monoclinic Cd3Zn2S5 in C2, No. 5 / HISS / theoretical band gap 2.94 eV
orthorhombic InBiO4 in Cmmm, No. 65, chlorine atom occupying an oxygen lattice site (Cl(O)) (next to 2 Bi and 1 In), 1 in 16 / r2SCAN / theoretical widest gap near the Fermi level 1.296 eV / theoretical gap between filled and empty levels 0.000 eV
cubic Rb2MgCdF6 in Fm-3m, No. 225, copper atom occupying a cadmium lattice site (Cu(Cd)), 1 in 4 / MACE-MPA-0 (machine-learned potential) / substitution energy 2.36 eV
orthorhombic Sn2InSbSe5 in Cmc21, No. 36, sheet, 2 layers / rVV10 / electron affinity 3.94 eV
GaAl3P3Bi in R3m / HSE06 / bulk modulus 75 GPa
pyrite-type zinc peroxide, lead atom occupying a zinc lattice site (Pb(Zn)), 1 in 16 / HSE06 / lattice constant a 4.946 Å / mean distance from the doped site to its 6 nearest neighbours 2.432 Å / change in volume per atom 3.744 %
orthorhombic Mo4MnB2Si in Fmmm, No. 69, neutral manganese vacancy (V(Mn)), 32-atom cell / r2SCAN (remark: not the ground state) / density of states within about 0.4 eV of the Fermi level 0.515 states/eV per atom / spin polarisation near the Fermi level 16.24 % / net spin moment of the cell 7.663 μB / largest spin moment on one atom 2.642 μB
InSiTe3, sheet / PBEsol / ionization energy 5.21 eV
tetragonal HfGe2BiO8(100) in I-4m2, No. 119, 3.4 Å film / r2SCAN / surface energy 0.88 J/m2
triclinic MgCd3S3Se in P1, No. 1, bismuth atom occupying a cadmium lattice site (Bi(Cd)) (next to 3 S and 1 Se), 1 in 12 / r²SCAN+rVV10 / net spin moment of the cell 1 μB / largest spin moment on one atom 0.299 μB
GeSi7C2 in Cm / rSCAN / density of states within about 0.4 eV of the Fermi level 0.073 states/eV per atom
tetragonal Pt2Pd3Cu in P4/mmm, No. 123 / EAM (force field) / shear modulus (Hill average) 59.87 GPa / Young's modulus (Hill average) 163.3 GPa / elastic constant C11 301.6 GPa / elastic constant C12 138.9 GPa / elastic constant C13 174.3 GPa / elastic constant C33 228.6 GPa
KFeAs in P4/nmm / PBEsol+DMFT / largest lasting moment of a d shell in the paramagnet 0.641 μB / largest instantaneous moment of a d shell 1.887 μB
L12 Fe3Ga, bismuth atom occupying a gallium lattice site (Bi(Ga)), 1 in 8 / PET-OMat-S (machine-learned potential) / substitution energy 2.46 eV
rhombohedral Bi2S2Te in R-3m, No. 166, sheet, 3 layers / r²SCAN+D3(BJ) / electron affinity 4.90 eV
PtSiS in Pca21 / r2SCAN (remark: without LO-TO splitting) / highest zone-center phonon frequency 452 cm-1